Calculated properties

Compound & Symmetry & System & Functional & Remark & Result \\
\hline
unimolecular decomposition of NbCl$_{5}$(C$_{2}$H$_{4}$)(g) to NbCl$_{4}$(C$_{2}$H$_{4}$)(g) and Cl(g) & - & - & r2SCAN-D4//ωB97X-D3(BJ) & not checked against measurements & bond dissociation energy at 0 K 3.02 eV \\
uncovered (110) surface of TiO$_{2}$ with the rutile structure & - & ordered monolayer of the phosphonic acid C12H24F3O3P (R-PO(OH)2 → RPO3H* + H*, R = 12,12,12-trifluorododecyl, H* on a surface anion) & optB88-vdW on rev-vdW-DF2 geometries & not checked against measurements; sensitive to the slab's thickness; a small difference, which magnifies errors; at one density or more, protons moved, so the layer isn't quite the equation's product & differential reaction energy per molecule from 2.61 to 3.49 molecules/nm² (negative = favorable) -3.2 eV \\
RuCl2(CO)3* → RuCl2(CO)2* + CO* on Al/RuAl(100) (Al-terminated substrate, 14.9 added Al/nm²) & - & A = 1.07 nm² & harmonic transition-state theory on rev-vdW-DF2 & this method missed its lab check on clean surfaces' barriers; the layer is metastable; only an estimate, as no saddle converged; may be too fast, as any rise to the separated fragments isn't counted; further bonds break past the saddle & log₁₀ of the surface reaction probability per collision from the gas phase at 300 °C 0.0 \\
SiBr$_{4}$ + CH$_{3}$C(O)OH → SiBr$_{3}$OC(CH$_{3}$)(O) + HBr (gas-phase protonolysis) & - & - & PW6B95-D3(BJ)//ωB97X-D3(BJ) & the same calculation in ωB97M-V missed its lab check on activation energies; part of the path wasn't followed, so the barrier may be higher & enthalpic barrier at 298 K from infinitely separated reactants along the singlet reaction path 55.2 kJ/mol \\
ordered Hf$_{0.5}$Zr$_{0.5}$O$_{2}$ & Pc & aluminum substitutional on hafnium adjacent to an yttrium substitutional on hafnium, polar orthorhombic phase, Hf and Zr in alternate (001) planes, charge -1, spin 1/2, about C1 symmetry, nucleus: O with 1 Al at 1.99 Å, 1 Hf at 2.06 Å, 1 Zr at 2.21 Å and 1 O at 2.29 Å, 2.29 Å from the atom with the most spin & r2SCAN on HSE06 geometries & this charge is never the stable one & eQV_zz/h at the ¹⁷O nucleus -3.40 MHz; site spin magnetisation (Voronoi-cell integration) 0.272 electrons \\
clean (110)-oriented AlSb surface & - & reaction AsH3(g) → AsH2* + H* (dissociative adsorption; AsH2 goes to the Al atom and H to the Sb atom) at two bonded surface atoms (bare Al and bare Sb), 1.61 nm² supercell & HSE06-D3(BJ)//r2SCAN+rVV10 & not checked against measurements & adsorption energy before reaction (negative if bound) -1.00 eV; ΔE$_{rxn}$ from the separated reactants to the product -0.51 eV; ΔE$_{rxn}$ from the separated reactants to the product, at the most favourable site found -0.95 eV \\
alpha-Al$_{2}$O$_{3}$ & - & magnesium substitutional on aluminum adjacent to a zirconium substitutional on aluminum, charge -1, spin 1/2, about C1 symmetry, nucleus: Zr with 6 O at 1.97 to 2.21 Å, part of the defect and with the most spin & HSE06 & not checked against measurements & ⁹¹Zr quadrupole coupling constant C$_{Q}$ -44.9 MHz; η$_{Q}$ 0.41 \\
the reactant complex of the gas-phase protolysis Co(Me-amd)2 + HCOOH → Co(Me-amd)(HCOO) + HMe-amd & - & quartet; HMe-amd: N,N'-dimethylacetamidine, Me-amd: N,N'-dimethylacetamidinate & ωB97X-D3(BJ) & - & Co–N distance (bond broken in the reaction) 2.03 Å; MBO(Co–N) for the bond broken during the reaction 0.99; H–O distance (bond broken in the reaction) 1.01 Å; MBO(H–O) for the bond broken during the reaction 0.88; d(Co–O) for the bond formed by the reaction 3.40 Å; Mayer bond order (MBO) of the Co–O bond created during the reaction 0.00 \\
luzonite Ga$_{0.75}$Al$_{0.25}$As & - & copper substitutional on gallium, ordered alloy, elemental reference states for all atomic chemical potentials & r2SCAN with HSE06 band edges + a polaron self-interaction correction & not checked against measurements & energy of defect formation with the Fermi level at the gap centre 1.65 eV; most stable charge state with the Fermi level at midgap -1 e \\
amorphous Al$_{2}$O$_{3}$ sandwiched between Mo(110) electrodes with 6.2 additional O atoms/nm² & - & O atom (bonded to 1 Al at 1.76 Å and 2 Mo at 2.06 to 2.10 Å; 3.6 Å from the defect's centre; 1.9 Å into the amorphous Al2O3 from the electrode's outer plane) at interstitial C (in the electrode's outer plane) in a stack & LAK ΔSCF on r2SCAN geometries & atoms' shifts narrowly missed their lab check; one small model of the interface; the stack has a lower, rebuilt form; includes a wider rearrangement of the stack; the oxide's binding energies are probably too high & O 1s core-electron binding energy (CEBE) from the Fermi level, with one-line calibration to experiment 530.10 eV \\
amorphous MgSiO3 & - & one Ne atom, at one cell's bottleneck, in a ring of 4 Mg, 1 Si and 5 O atoms, centred 2.02 Å from the nearest atom of the undisturbed glass, closest contact Ne to Mg 2.27 Å & rev-vdW-DF2 on r2SCAN+rVV10 geometries & not checked against measurements; a learned potential made the glass; bonds of the glass change; counted from a lower form of the glass & bottleneck energy of the easiest permeation path through the glass, relative to the permeant in vacuum 1.58 eV; activation energy for diffusion, from the most stable site to the top of the easiest path through the glass 1.63 eV \\
monoclinic ZrO$_{2}$ & P2$_{1}$/c & germanium substitutional on zirconium adjacent to a magnesium substitutional on zirconium, charge -1, spin 1/2, about C1 symmetry, nucleus: Zr with 7 O at 2.09 to 2.21 Å, 3.12 Å from the atom with the most spin & HSE06 & this charge is never the stable one & ⁹¹Zr quadrupole coupling constant C$_{Q}$ -22.7 MHz; η$_{Q}$ 0.86; site spin magnetisation (Voronoi-cell integration) -0.005 electrons; s-orbital spin population in the atom's PAW sphere -0.001 electrons; N$_{d}$↑ − N$_{d}$↓ in the atom's PAW sphere -0.004 electrons \\